Calculated properties

Within HSE12, the FrLuS₂(112̄0) surface (P6₃/mmc, #194) (thickness t = 4.0 Å) is found to have a calculated E_g (direct) of 4.080 eV. Within GAM, Ba₂SrAl₂As₄ (C2/m, #12) is found to have a calculated E_g (direct) of 0.407 eV. A two-dimensional structure of MgBi₂F₁₂ (P1̄, #2) (thickness 1 layer) was studied in HSE12s, where its calculated E_g (direct) equals 5.516 eV. Within HSE, a (100)-oriented film of KLiS (thickness: approx. 13 Å) is found to have a calculated E_g (direct) of 3.448 eV. the CsHgBiF₆(112̄0) surface (P312, #149) (thickness t = 6.2 Å) was studied in HSE12+SOC, where its calculated E_g (direct) equals 6.086 eV. Within HSE03, a two-dimensional structure of Zr₂S₃Se (C2/m, #12) (thickness 1 layer) is found to have a calculated E_g (direct) of 1.503 eV. K₂TlCl₃ (Immm, #71) was studied in HSE, where its calculated E_g (direct) equals 4.950 eV. In₄AlAs₅ (I4̄, #82) was studied in BEEF-vdW (remark: doubtful: the gap is so narrow that the bands may be crossed or inverted), where its calculated E_g (direct) equals 0.134 eV. Within LAK, LiGeBiTe₃ (P3m1, #156) is found to have a calculated E_g (direct) of 1.192 eV. A two-dimensional structure of Sb₆S₃Se₂Te₄ (Cm, #8) (2-layer-thick film) was studied in r2SCAN+D3(BJ), where its calculated E_g (direct) equals 0.670 eV. The (11-20) surface of YCuSe2 (P3m1) (4.0 Å film) was studied in N12-SX, where its calculated E_g (direct) equals 2.941 eV. the CaCuSb(112̄0) surface (P6₃/mmc, #194) (thickness t = 6.6 Å) was studied in HSE, where its calculated E_g (direct) equals 1.118 eV. InGaSe₂ (Pmma, #51) was studied in HSE12s, where its calculated E_g (direct) equals 1.561 eV and its hole conductivity effective mass (directional harmonic mean) equals 0.340 m_e. Within HSE, the (100) surface of Cs2NiH4 (I4/mmm) (12.2 Å film) is found to have a calculated E_g (direct) of 2.772 eV. A two-dimensional structure of Mg₂Al₂Se₅ (P3̄m1, #164) (thickness 1 layer) was studied in rev-vdW-DF2, where its calculated E_g (direct) equals 1.319 eV. Within GGA-PBEsol, the Rb₂TlBr₃(001) surface (Immm, #71) (thickness t = 14.3 Å) is found to have a calculated E_g (direct) of 3.565 eV.